Computed values

Compound; Space group; Method; Remark; Result
CdGe2Tb2; P4/mbm, no. 127; r²SCAN; metallic, and in good metals electrons carry most of the heat; "bulk-to-shear modulus ratio 1.55; longitudinal sound velocity 4.22 km s⁻¹; shear wave velocity 2.48 km s⁻¹; mean sound velocity vm 2.75 km s⁻¹; θD 291 K; κL,min 0.64 W m⁻¹ K⁻¹"
GaSn; Cmcm, no. 63; r²SCAN; -; "gallium 4s density of states at the Fermi energy per eV per gallium atom 0.11; gallium 4p density of states at the Fermi energy per eV per gallium atom 0.29; tin 5s density of states at the Fermi energy per eV per tin atom 0.080; tin 5p density of states at the Fermi energy per eV per tin atom 0.39"
KNiUS3; Cmcm; r²SCAN; -; "saturation magnetization 0.084 T; spin polarisation P(EF) 100 %"
CaMnInCl5; C2/c; r2SCAN+U+rVV10; -; largest sphere-integrated spin magnetisation 4.35 μB